DFT results

cubic cobalt disilicide in Fm-3m, cleavage fracture on a (111) plane decorated with Nb_Co substitutional defects, fluorite-type structure, 2.05 Nb per nm² or 1 per 4 primitive cells of the plane, neutral cell, cut between atomic planes 1.53 Å apart, with Si outermost on both sides by PBEsol on rescaled r2SCAN geometries (remark: not checked against measurements) -> change in work of separation per Nb solute atom vs. the undoped crystal, without surface relaxation -0.39 eV, σ_max of the rigid traction–separation curve (estimated at the r²SCAN peak position) 28.1 GPa, estimated change in peak cohesive stress (σ_max − σ_max,pure)/σ_max,pure at the r2SCAN peak-traction opening -3.5 %